Bi₂ZnO₆ (#136), (001) face, thickness t = 14.9 Å / WC / WF: 6.59 eV
zinc-blende HgTe, (110) face, thickness t = 9.4 Å / DFT-HSE06 / electron affinity (EA): 4.22 eV; vs expt.: HgTe (F-43m): electron affinity 5.5 eV
ordered Mg₀.₈₇₅Zn₀.₁₂₅O (#10), As on the O site (site 4 of 4), 1 out of 16 / SevenNet-0 (machine-learned potential) / substitutional energy: 10.09 eV
AlN (F-43m), (110) surface, 18.5 Å film / DFT-PBE (remark: doubtful: it includes the strain energy of another functional's geometry) / surface energy per unit area: 2.32 J m⁻²
ordered Sc₀.₅In₀.₅N (#166), Ti on the In site, +1.6% (0001) biaxial strain ({111} of the parent cubic lattice), 14.3% Ti-doped / DFT-HSE06 (remark: doubtful) / total spin moment per cell: 1 Bohr magnetons / largest atomic spin magnetic moment: 0.510 Bohr magnetons
Al₆Cu₂Ru (#164), neutral Al-on-Cu antisite, 36-atom supercell, elemental reference states / PET-MAD-S 1.6 (machine-learned potential) / defect formation enthalpy ΔHf: 0.81 eV
In2AlGaSn8P4 (P-6m2) / DFT-PBEsol / atomic volume: 23.4 Å³/atom
ordered Ge₀.₈₇₅Si₀.₁₂₅ (#31), Al on the Si site, 1 out of 4 / PET-OMAD-S+D3(BJ) (machine-learned potential) / substitutional energy: 0.33 eV